Computed values

Calculations on the etch step Cl(g) → Cl (on its neighbour Si), with none of the surface's bonds parted (the first reaction of Cl• near the Ge-Si back bond of (*Si)2(*SiCl)GeCl) on Si$_{0.5}$Ge$_{0.5}$(100)-(2×1) with one Cl per dimer atom (near the site: one Si atom starts bonded to Si at 2.35, Ge at 2.38, Ge at 2.40, Ge at 2.40 Å, 1.22 nm² cell) with HSE06-D3(BJ)//r2SCAN+rVV10 (remark: not checked against measurements; one random arrangement of the alloy; without the halogen atom's spin-orbit coupling) yield a ΔE$_{ads}$ before reaction (negative if bound) of -0.23 eV.

Calculations on the reaction Ga(CH3)3(g) → Ga(CH3)2* + CH3* (dissociative adsorption; Ga(CH3)2 goes to the As atom and CH3 to the Ga atom) at two bonded surface atoms (bare Ga and bare As) on bare A face of GaAs(111) reconstructed with 2×2 periodicity (1.66 nm² simulation cell) with HSE06-D3(BJ)//r2SCAN+rVV10 (remark: not checked against measurements) yield an adsorption energy of the reactant before it reacts (negative values mean binding) of -0.81 eV and an E(product) − E(separated reactants) of -1.41 eV.

With HSE06-D3(BJ)//r2SCAN+rVV10, we obtain for the reaction Zr-O-H* + ZrCl4 → Zr-O-ZrCl3* + HCl (next cycle's ligand exchange; following O-H* + ZrCl4 → O-ZrCl3* + HCl and then O-ZrCl3* + H2O → O-ZrCl2(OH)* + HCl and then O-ZrCl2(OH)* + H2O → O-ZrCl(OH)2* + HCl and then O-ZrCl(OH)2* + H2O → O-Zr(OH)3* + HCl; the grafted Zr is bonded to one O and one OH of the surface) on α-cristobalite SiO2(101) with 4.9 single silanols per nm² (1.63 nm² cell) (remark: not checked against measurements) a ΔE$_{ads}$ of the pre-reaction complex (negative when bound) of -1.94 eV, an overall reaction energy ΔE (isolated reactants → isolated products) of -0.54 eV, an E$_{rxn}$ at the preferred site among those considered (non-interacting reactants to non-interacting products) of -0.83 eV, a pre-desorption reaction energy E$_{rxn}$ (vs. separated reactants) of -0.87 eV and a desorption energy of the gaseous byproduct of 0.33 eV.

With rev-vdW-DF2//r2SCAN+rVV10, we obtain for the reaction OH* + EtOH → OEt* + H2O (surface group's replacement) on a-InGaZnO$_4$ at a surface coverage of 6.9 OH/nm² (computational cell spanning 1.16 nm^2) (remark: not checked against measurements; one patch of a glass that a learned potential made) a ΔE$_{ads}$ of the pre-reaction complex (negative when bound) of -0.92 eV, an overall reaction energy ΔE (isolated reactants → isolated products) of 0.00 eV, an E$_{rxn}$ at the preferred site among those considered (non-interacting reactants to non-interacting products) of -0.12 eV, a pre-desorption reaction energy E$_{rxn}$ (vs. separated reactants) of -0.66 eV and a desorption energy of the gaseous byproduct of 0.66 eV.

Calculations on the reaction GeH3SiH3(g) → GeH2SiH3* + H* (dissociative adsorption) at two bonded surface atoms (bare Ge and bare Ge) on hydrogen-passivated germanium (110) surface outside the reaction site (1.36 nm² simulation cell) with HSE06-D3(BJ)//r2SCAN+rVV10 (remark: not checked against measurements) yield an adsorption energy of the reactant before it reacts (negative values mean binding) of -0.62 eV and an E(product) − E(separated reactants) of -2.02 eV.

Calculations on the etch step (*Si)(*SiF)SiF2 + H2O(g) → (*Si)SiF2(OH) + *SiHF (H2O breaking the Si-Si chain bond; once the site has reacted with 1 F2) on F-covered Si(110) with one adatom bound to each topmost Si (lateral cell size: 1.25 nm²) with rev-vdW-DF2//r2SCAN+rVV10 (remark: not checked against measurements) yield a ΔE$_{ads}$ prior to reaction (< 0 when bound) of -0.46 eV, an energy change on forming the product from the separated reactants of -0.70 eV and a reaction energy at the most favourable site found (product relative to separated reactants) of -0.74 eV.

Calculations on the reaction OH* + AcOH → OAc* + H2O (surface group's replacement) on hydroxylated (010) surface of β-Ga$_2$O$_3$ with terminal and bridging OH densities of 5.8 and 5.8 nm⁻², respectively (1.37 nm² simulation cell) with ωB97M-V//r2SCAN+rVV10 (remark: not checked against measurements) yield an adsorption energy of the reactant before it reacts (negative values mean binding) of -1.28 eV, a reaction energy ΔE, separated reactants → separated products of -0.68 eV, a pre-desorption reaction energy, from separated reactants to adsorbed products of -1.28 eV and a desorption energy E$_{des}$ (gaseous product) of 0.60 eV.

Calculations on the reaction CBr4(g) → CBr3* + Br* (dissociative adsorption; CBr3 goes to the Al atom and Br to the N atom) at two bonded surface atoms (bare Al and bare N) on bare AlN (10-10) surface (computational cell spanning 1.23 nm^2) with RPBE//r2SCAN+rVV10 (remark: not checked against measurements) yield a ΔE$_{ads}$ of the pre-reaction complex (negative when bound) of -0.30 eV.

With RPBE//r2SCAN+rVV10, we obtain for the ligand transfer F* + In(CH3)3 → CH3* + InF(CH3)2, which hands CH3 to a top Zr atom (originally bonded to 6 F) on β-ZrF4(-111) (1.80 nm² cell) (remark: not checked against measurements; a ligand has nearly transferred in the adsorbed state) a ΔE$_{ads}$ before reaction (negative if bound) of 0.56 eV.

With r2SCAN+rVV10, we obtain for the ligand transfer F* + SiCl4 → Cl* + SiFCl3, which hands Cl to a top In atom (originally bonded to 6 F; already with 1 Cl in place of as many F) on InF3(01-12) (1.17 nm² cell) (remark: not checked against measurements) a ΔE$_{ads}$ before reaction (negative if bound) of -0.49 eV and an overall reaction energy for the lowest-energy surface structure found, separated reactants to separated products of -0.53 eV.

Calculations on the etch step CH2F2(g) → CH2F (on 1 O and 1 Zr) + F (on 2 Zr), with the surface's Zr-O parted (CH2F2 breaking its C-F bond) on bare monoclinic ZrO2(001) (1.07 nm² cell) with RPBE//r2SCAN+rVV10 (remark: not checked against measurements; the surface is metastable, as it has a lower form) yield a ΔE$_{ads}$ before reaction (negative if bound) of 0.03 eV and an energy of the product relative to the separated reactants of -2.12 eV.

With RPBE//r2SCAN+rVV10, we obtain for the reaction O-ZrCl3* + H2O → O-ZrCl2(OH)* + HCl (co-reactant's ligand exchange; following O-H* + ZrCl4 → O-ZrCl3* + HCl; the grafted Zr is bonded to two O and one OH of the surface) on monoclinic HfO$_2$(-111) hydroxylated to 2.3 terminal OH/nm² and 2.3 bridging OH/nm² (computational cell spanning 1.31 nm^2) (remark: not checked against measurements) a ΔE$_{ads}$ of the pre-reaction complex (negative when bound) of -0.75 eV, an overall reaction energy ΔE (isolated reactants → isolated products) of 0.34 eV, an E$_{rxn}$ at the preferred site among those considered (non-interacting reactants to non-interacting products) of -0.03 eV, a pre-desorption reaction energy E$_{rxn}$ (vs. separated reactants) of 0.38 eV and a desorption energy of the gaseous byproduct of -0.04 eV.